Calculated properties

VWSi2C4 in P3m1 | HSE06 | electronic DOS in a window of about ±0.2 eV centered on the Fermi energy 0.232 states/eV per atom
TaRuNiCu in Pmmm | mBEEF | electronic DOS in a window of about ±0.2 eV centered on the Fermi energy 0.230 states/eV per atom | Fermi velocity averaged over the Fermi surface 3.844 10⁵ m/s
SrCu2 in Fd-3m | r²SCAN | electronic DOS in a window of about ±0.2 eV centered on the Fermi energy 0.656 states/eV per atom
ScPtIn in #189 | LDA | electronic DOS in a window of about ±0.2 eV centered on the Fermi energy 0.689 states/eV per atom
Y3O in #182, on the lattice of Sc3O | r²SCAN | electronic DOS in a window of about ±0.2 eV centered on the Fermi energy 0.999 states/eV per atom
HfTiNbSn in #99 | HSE06 | electronic DOS in a window of about ±0.2 eV centered on the Fermi energy 0.460 states/eV per atom | Fermi velocity averaged over the Fermi surface 5.104 10⁵ m/s
TiNi2 in Fd-3m, +1.6% uniaxial strain along [001] | PBEsol | electronic DOS in a window of about ±0.2 eV centered on the Fermi energy 1.330 states/eV per atom | strain energy per atom 2.038 meV atom⁻¹ | axial stress under uniaxial loading (tensile positive) 3.355 GPa
V5WC3 in #156, on the lattice of Nb5WC3 | PBEsol (remark: doubtful: a control may not isolate what it is meant to, or may not be quite as described) | electronic DOS in a window of about ±0.2 eV centered on the Fermi energy 0.778 states/eV per atom
molybdenum(III) oxide in #167 | HSE06 | electronic DOS in a window of about ±0.2 eV centered on the Fermi energy 0.105 states/eV per atom
Ba2MgRh in R3m | SCAN | electronic DOS in a window of about ±0.2 eV centered on the Fermi energy 0.875 states/eV per atom | Fermi velocity averaged over the Fermi surface 3.067 10⁵ m/s
MAX-phase Ti2CGe, +0.5% biaxial strain in the (10-10) plane | HSE03 | electronic DOS in a window of about ±0.2 eV centered on the Fermi energy 0.314 states/eV per atom | strain energy per atom 0.796 meV atom⁻¹ | average in-plane normal stress (+ tensile, − compressive) 1.922 GPa
ZrGeSb in #129, +2% uniaxial strain along [001] | PBEsol | electronic DOS in a window of about ±0.2 eV centered on the Fermi energy 0.336 states/eV per atom | strain energy per atom 4.842 meV atom⁻¹ | axial stress under uniaxial loading (tensile positive) 3.626 GPa
D022 VNi3 in I4/mmm, -1.5% biaxial strain in the (001) plane | r²SCAN | electronic DOS in a window of about ±0.2 eV centered on the Fermi energy 0.638 states/eV per atom | Fermi velocity averaged over the Fermi surface 2.948 10⁵ m/s | strain energy per atom 5.398 meV atom⁻¹ | average in-plane normal stress (+ tensile, − compressive) -5.300 GPa
FeSnF6 in #148 | PBEsol+SOC | electronic DOS in a window of about ±0.2 eV centered on the Fermi energy 0.644 states/eV per atom | maximum atom-resolved spin moment 3.678 Bohr magnetons | maximum on-site orbital magnetic moment (absolute value) 0.184 Bohr magnetons
barium disilicide in #191, +1% uniaxial strain along [11-20] | r²SCAN | electronic DOS in a window of about ±0.2 eV centered on the Fermi energy 0.579 states/eV per atom | Fermi velocity averaged over the Fermi surface 5.879 10⁵ m/s | strain energy per atom -0.013 meV atom⁻¹ | axial stress under uniaxial loading (tensile positive) 0.089 GPa
LaYAg2 in #123 | PBEsol | electronic DOS in a window of about ±0.2 eV centered on the Fermi energy 0.906 states/eV per atom | Fermi velocity averaged over the Fermi surface 3.891 10⁵ m/s | ħω_p (directional average) 4.607 eV | basal-plane Drude plasma energy ħω_p 4.920 eV | intraband plasma energy for polarisation parallel to the c axis 3.904 eV | ⟨ρλ⟩ (orientational average) 12.25 10⁻¹⁶ Ω m²
ZrFeIrIn in F-43m, on the lattice of TiFeIrIn | r²SCAN | electronic DOS in a window of about ±0.2 eV centered on the Fermi energy 0.117 states/eV per atom | maximum atom-resolved spin moment 0.000 Bohr magnetons
BaScZn4 in #47 | PBEsol+SOC | electronic DOS in a window of about ±0.2 eV centered on the Fermi energy 0.709 states/eV per atom
Ta2CAs in #160 | TPSS | electronic DOS in a window of about ±0.2 eV centered on the Fermi energy 0.450 states/eV per atom | Fermi velocity averaged over the Fermi surface 5.798 10⁵ m/s
Zr4RhCu in #65 | r²SCAN | electronic DOS in a window of about ±0.2 eV centered on the Fermi energy 0.540 states/eV per atom
TiWPt6 in P-6m2 | LDA | electronic DOS in a window of about ±0.2 eV centered on the Fermi energy 0.659 states/eV per atom
Mo2Pb3Sb in #42, on the lattice of Mo2Sn3Sb | PBEsol | electronic DOS in a window of about ±0.2 eV centered on the Fermi energy 0.546 states/eV per atom
TaZr2 in #139 | LDA | electronic DOS in a window of about ±0.2 eV centered on the Fermi energy 1.588 states/eV per atom
La2ZnCd in #25, on the lattice of La2ZnIn | SOGGA | electronic DOS in a window of about ±0.2 eV centered on the Fermi energy 0.945 states/eV per atom | Fermi velocity averaged over the Fermi surface 2.990 10⁵ m/s
In4SSe3Te2 in #160 | PBEsol+D3(BJ) | electronic DOS in a window of about ±0.2 eV centered on the Fermi energy 0.229 states/eV per atom
LaCo2B2 in Fddd | HSE06 | electronic DOS in a window of about ±0.2 eV centered on the Fermi energy 0.334 states/eV per atom
Ti2Al in Immm | rSCAN | electronic DOS in a window of about ±0.2 eV centered on the Fermi energy 0.676 states/eV per atom | Fermi velocity averaged over the Fermi surface 2.622 10⁵ m/s
BaNiPF in #129, +1.6% biaxial strain in the (001) plane, other dimensions held | r²SCAN | electronic DOS in a window of about ±0.2 eV centered on the Fermi energy 0.373 states/eV per atom | strain energy per atom 4.104 meV atom⁻¹ | average in-plane normal stress (+ tensile, − compressive) 2.288 GPa
BaPtZnGe2 in #119 | r²SCAN | electronic DOS in a window of about ±0.2 eV centered on the Fermi energy 0.396 states/eV per atom
SrCu2Sn2 in #12, -1% uniaxial strain along [001] | r²SCAN-L | electronic DOS in a window of about ±0.2 eV centered on the Fermi energy 0.415 states/eV per atom
BaRhIrAl2 in I-4m2 | r²SCAN | electronic DOS in a window of about ±0.2 eV centered on the Fermi energy 0.244 states/eV per atom | ħω_p (directional average) 2.236 eV | basal-plane Drude plasma energy ħω_p 2.229 eV | ⟨ρλ⟩ (orientational average) 54.35 10⁻¹⁶ Ω m² | basal-plane resistivity scaling figure of merit (ρ0λ) 60.83 10⁻¹⁶ Ω m²
Nb2W3C2N3 in P3m1 | r²SCAN+SOC | electronic DOS in a window of about ±0.2 eV centered on the Fermi energy 0.199 states/eV per atom